Simulation summary

[r2SCAN+rVV10] Bi2Sn2S5 (P-3m1): theoretical band gap = 0.5 eV
[HSE06] ClF5 (Cmc21): theoretical band gap = 5.2 eV